Calculations on gaseous TeCl(NiPr2)⁺ (doublet, cation of: chloro(diisopropylamido)tellurium) with ωB97X-D3(BJ) (remark: the ion is at best metastable) yield an energy of zero-point vibrations of 5.379 eV.
With ωB97X-D3(BJ), we obtain for gaseous Mg(NH2)(NHtBu)⁺ (doublet, cation of: amido(tert-butylamido)magnesium) an energy of zero-point vibrations of 4.401 eV.
With ωB97X-D3(BJ), we obtain for gaseous Co(CO)2(NO)(thf)⁻ (doublet, in loosely held pieces, anion of: dicarbonyl(nitrosyl)(tetrahydrofuran)cobalt) an energy of zero-point vibrations of 3.844 eV.
With ωB97X-D3(BJ), we obtain for gaseous Te(NHMe)(NEtMe)⁺ (doublet, cation of: (ethylmethylamido)(methylamido)tellurium) (remark: the ion is at best metastable) an energy of zero-point vibrations of 4.503 eV.
Calculations on gaseous PtCl2(PMe3) (name: dichloro(trimethylphosphine)platinum) with ωB97X-D3(BJ) yield an energy of zero-point vibrations of 3.240 eV.
Calculations on gaseous Ti(NHMe)(NMe2)3 (name: tris(dimethylamido)(methylamido)titanium) with ωB97X-D3(BJ) yield an energy of zero-point vibrations of 8.166 eV.
Calculations on gaseous VPhCl3 (name: trichloro(phenyl)vanadium) with ωB97X-D3(BJ) yield an energy of zero-point vibrations of 2.596 eV.
Calculations on gaseous Pt(MeCp)HMe2⁺ (doublet, rearranged, cation of: hydridodimethyl(methylcyclopentadienyl)platinum) with ωB97X-D3(BJ) yield an energy of zero-point vibrations of 5.338 eV.
Calculations on gaseous Hf(CF3)(NMe2)3⁺ (doublet, rearranged, cation of: tris(dimethylamido)(trifluoromethyl)hafnium) with ωB97X-D3(BJ) yield an energy of zero-point vibrations of 7.088 eV.
Calculations on gaseous Te(NH2)(OtBu)⁺ (doublet, cation of: amido(tert-butoxo)tellurium) with ωB97X-D3(BJ) yield an energy of zero-point vibrations of 4.116 eV.
Calculations on gaseous Co(CF3)(CO)4⁻ (doublet, anion of: tetracarbonyl(trifluoromethyl)cobalt) with ωB97X-D3(BJ) yield an energy of zero-point vibrations of 1.192 eV.
With ωB97X-D3(BJ), we obtain for gaseous Fe(dmbd)(CO)3⁺ (doublet, cation of: tricarbonyl(2,3-dimethylbutadiene)iron) an energy of zero-point vibrations of 4.646 eV.